DFT results

InGaZnO₄ in P2/m, complex of a Ga vacancy and a H interstitial defect, Ga and Zn ordered in rows, charge -1, spin 1/2, about C1 symmetry, nucleus: O with 1 Ga at 1.89 Å and 1 Zn at 2.00 Å, with the most spin by r2SCAN on HSE06 geometries (remark: this charge is never the stable one; in a test radical the isotropic part was over 25% off the all-electron value) -> isotropic part of the ¹⁷O hyperfine tensor -81.6 MHz, anisotropic ¹⁷O hyperfine coupling constant b (A∥ = a + 2b) -99.9 MHz
Si₃H₈(ads) → SiH₃SiHSiH₃(ads) + H(ads) on Si-terminated PtSi(011) (axes b < a < c) by harmonic transition-state theory on rev-vdW-DF2 (remark: this method missed its lab check on barriers) -> log10 of the forward rate constant in s⁻¹ at 200 °C 11.3, log10 of the forward rate constant in s⁻¹ at 300 °C 11.4, log10 of the forward rate constant in s⁻¹ at 400 °C 11.5, log10 of the reverse reaction rate per site in s⁻¹ at unit coverages and 300 °C -0.8, reactive sticking coefficient at 300 °C (log10) -1.1
the reaction AlHCl* → AlCl* + H* on Co(0001) by rev-vdW-DF2 (remark: this method missed its lab check; the saddle is mainly another motion than the bond's breaking) -> activation barrier relative to the adsorbed reactant 0.21 eV
polar orthorhombic ZrO₂ with Ce substituting for 12.5% of the cations, stress-free, one quasi-random Zr28Ce4O64 cell, single domain, axis 1 the long one and 3 along the polarization as counted from fluorite by r2SCAN+rVV10 (remark: not checked against measurements) -> piezoelectric constant e33 -1.84 C/m2, piezoelectric constant e31 -1.48 C/m2, piezoelectric constant e32 -1.81 C/m2, piezoelectric constant e15 -0.17 C/m2, piezoelectric constant e24 0.73 C/m2
rutile SnO₂, complex of an Al-on-Sn substitution and an O vacancy, charge +2, spin 1/2, about Cs symmetry, nucleus: Sn with 6 O at 2.02 to 2.24 Å, 2.24 Å from the atom with the most spin by DFT-HSE06 (remark: the isotropic part lacks core polarization) -> tin-119 hyperfine tensor eigenvalue with the smallest absolute value 90.3 MHz, intermediate-magnitude principal value of the ¹¹⁹Sn hyperfine tensor 94.8 MHz, principal ¹¹⁹Sn hyperfine coupling constant of largest magnitude 110 MHz
single As atom adsorbed on a free-standing β-arsenene monolayer by DFT-HSE06 (remark: such sites, shapes and spins missed their lab check) -> total magnetic moment (spin only) in charge state +1 0.0 μ_B, total magnetic moment (spin only) in charge state 0 1 μ_B, total magnetic moment (spin only) in charge state -1 0.0 μ_B
unsupported (1̄01) nanosheet comprising 8 cationic layers of m-ZrO₂ (P21/c), at -3% biaxial strain, bare by HSE06 on r2SCAN+rVV10 geometries (remark: not checked against measurements; the k-mesh can miss a band edge) -> χ (bulk CBM, two-surface average) 2.18 eV
InAs:Al (F-43m, [Al] = 1.1×10²¹ cm⁻³, 6.25% of the In sublattice), periodic array of neutral dopants, at the undoped r2SCAN+rVV10 lattice, no spin-orbit coupling by TASK on r2SCAN geometries (remark: not checked against measurements) -> root-mean-square matrix element for electron scattering by dopants, multiplied by the cell volume, at wavevector transfer 1.03 Å⁻¹ and 1.19 eV from the band edge 32 eV Å³
Ruddlesden-Popper Sr3Ti2O7, stress-free, space group I4/mmm, the ideal Ruddlesden-Popper cell's axes a ≤ b by PBEsol on r2SCAN+rVV10 geometries (remark: not checked against measurements) -> a-axis Born effective charge averaged over the Sr atoms 2.44 e, mean Born effective charge Z*bb of Sr 2.44 e, site-averaged BEC of Sr along c 2.68 e, a-axis Born effective charge averaged over the Ti atoms 7.08 e, mean Born effective charge Z*bb of Ti 7.08 e, site-averaged BEC of Ti along c 5.84 e
monoclinic HfO2 in P21/c, Ru on Hf's site, net spin 3 μB at charge +1 and 2 μB at charge 0 by DD-r2SCAN -> mass-weighted atomic displacement between the relaxed +1 and 0 charge states 1.68 amu^½ Å, largest atomic displacement between the +1 and 0 charge states 0.14 Å
α-cristobalite SiO₂(101) with a single-silanol density of 4.9 nm⁻², gain peak (mostly the symmetric C-H stretch of CH3 bonded to In) in the infrared difference spectrum (after less before, reacting groups only, field normal to the surface, 20 cm-1 line width) of the step O-H* + InMe3 → O-InMe2* + CH4, 1.6 nm² cell by r2SCAN+rVV10 (remark: such values missed their lab check in r2SCAN+rVV10; the product may have lower forms) -> harmonic frequency 3032 cm^-1
gas-phase reaction CuCp(thf) → CuCp + THF, thf: tetrahydrofuran by a collision-limit estimate on PBE0-D3(BJ) (remark: not checked against measurements) -> log10(k∞,max/s⁻¹) at 200 °C 6.1, log10(k∞,max/s⁻¹) at 300 °C 8.2, log10(k∞,max/s⁻¹) at 400 °C 9.7
dissociation of adsorbed CH₃C(O)C(CH)CH₂ into adsorbed CH₂C(CH)C(CH₂)O and H on Ru(101̄1) by optB88-vdW//rev-vdW-DF2 (remark: not checked against measurements) -> surface reaction energy ΔE, each adsorbate in its own cell -0.16 eV
the gas-phase dissociation InMe3⁻ → InMe2⁻ + CH3 by ωB97M-V//ωB97X-D3(BJ) (remark: not checked against measurements) -> energy change on dissociation at 0 K 1.71 eV
gas-phase reaction SiCl3(CH2CH2CH3) + Si(OCH3)(OSiH3)3 → Si(OSiH3)3(OSiCl2(CH2CH2CH3)) + CH3Cl, second reactant: a molecular model of a methoxy group; surface modeled: silica by transition-state theory with Eckart tunneling on ωB97M-V//ωB97X-D3(BJ) (remark: not checked against measurements) -> log10(k∞/cm³ molecule⁻¹ s⁻¹) at 100 °C -49.5, log10(k∞/cm³ molecule⁻¹ s⁻¹) at 200 °C -42.7, log10(k∞/cm³ molecule⁻¹ s⁻¹) at 300 °C -38.2, log10(k∞/cm³ molecule⁻¹ s⁻¹) at 400 °C -35.0
clean TiN (100) facet, reaction Ru(tmm)(CO)3 → Ru(tmm)(CO)2* + CO* (Ru(tmm)(CO)3 = tricarbonyl(trimethylenemethane)ruthenium) at a full inhibitor layer of butyltrihydroxysilane (bound by Si(nBu)(OH)3 → SiC4H11O3* + ½ H2; 5.6 per nm²), less one molecule per cell,, 1.78 nm² cell by r2SCAN+rVV10 (remark: not checked against measurements; from a constrained structure, not a true saddle) -> TS energy relative to separated reactants 6.22 eV, activation barrier from the adsorbed state 6.89 eV, ΔE‡ shift of the TS level by the inhibitor (inhibited − uninhibited, best site on each) 6.99 eV
bixbyite In₂O₃, Cl-on-O substitution, charge +1, no free-carrier scattering by r2SCAN + T-matrix and Boltzmann transport (remark: this method missed its lab check on dopants that give free carriers; the defect's scattering is probably a little low) -> κph (T = 300 K, n_def = 1 × 10¹⁷ cm⁻³) 13.4 W m-1 K-1, lattice thermal conductivity at room temperature for a defect concentration of 1 × 10¹⁸ cm⁻³ 13.4 W m-1 K-1, lattice thermal conductivity κl (300 K, 1e19 defects/cm³) 13.2 W m-1 K-1, κL at room temperature with 1 × 10²⁰ defects/cm³ 12.0 W m-1 K-1, lattice thermal conductivity (LTC) with 1 × 10^21 defects/cm^3 at room temperature 8.21 W m-1 K-1
gaseous TiCl(OMe)2, name: chlorodimethoxotitanium by ωB97M-V//ωB97X-D3(BJ) (remark: not checked against measurements) -> first vertical ionization energy 7.82 eV, adiabatic IP 7.52 eV, EA_vert 0.35 eV
amorphous indium gallium zinc oxide with an atomic ratio of In:Ga:Zn = 4:1:1, In atom (bonded to 5 O; 3.51 Å from the defect) at an O vacancy (charge 0; the missing O was bonded to 2 In, 1 Ga and 1 Zn; nearest metals Ga at 1.3 Å, In at 2.0 Å, In at 2.4 Å, Zn at 2.5 Å and In at 3.5 Å) by DFT-r2SCAN (remark: such values missed their lab check, which had only other elements; a learned potential made the glass) -> C_Q(¹¹⁵In) -189 MHz, η (EFG) 0.52
gallium zinc oxide (amorphous, 1 Ga per 2 Zn), Zn atom (bonded to 4 O; 4.00 Å from the defect) at an O vacancy holding two H (charge 0; as two H on metals; the missing O was bonded to 2 Ga and 1 Zn; nearest metals Ga at 1.8 Å, Zn at 2.0 Å, Zn at 2.5 Å, Zn at 2.6 Å and Zn at 3.5 Å) by HSE06 on r2SCAN geometries (remark: such values missed their lab check; a learned potential made the glass; includes a lasting rearrangement of the glass) -> ⁶⁷Zn quadrupole coupling constant (C_Q) 21.6 MHz
β-Si3N4 in P63/m, Ge on N's site, on the N site with 3 Si neighbours at a mean 1.73 Å, net spin 0 μB at charge +3 and 1 μB at charge +2, in a metastable form at charge +3 by DD-r2SCAN (remark: a lower electronic state was found; one charge is never the lowest (negative U); such values missed their lab check) -> lattice relaxation energy in charge state +3, starting from the relaxed structure of charge state +2 1.29 eV, lattice relaxation energy in charge state +2, starting from the relaxed structure of charge state +3 1.88 eV
O-deficient Y-doped monoclinic ZrO₂ (P21/c), 6.25% of cations replaced by Y, 1.56% of O sites vacant to balance the dopant and 3.12% more vacant and uncompensated, stress-free, one quasi-random Zr30Y2O61 cell by DFT-PBEsol (remark: not checked against measurements) -> shortest axis of the pseudocubic unit cell 5.160 Å, intermediate-length cell edge in the pseudocubic setting 5.207 Å, long-axis lattice parameter of the pseudocubic cell 5.308 Å
H/Si(100)-(2×1) at 1 ML coverage (one H on each dimerized Si), band of the rock of CH3 bonded to C (mixed with the C-C stretch of CH2 bonded to C and Si; C-C stretch of CH3 bonded to C; the higher in wavenumber of 2 such; one mode per cell) at the reacting site after the step Si-H* + Si(nPr)(OMe)3 → Si-Si(nPr)(OMe)2* + MeOH, 1.2 nm² cell by rev-vdW-DF2 (remark: not checked against measurements; the product may have lower forms) -> IIR per cell (E ⊥ surface) 1.6 km/mol
MgO in Fm3̄m, Os-on-Mg substitution, in its lowest form at each charge by DD-r2SCAN (remark: not checked against measurements) -> transition level ε(0/+) measured from the VBM 4.64 eV, pressure derivative of the (+1/0) level position above the valence-band maximum -2 meV/GPa, d[EC − ε(+1/0)]/dP 66 meV/GPa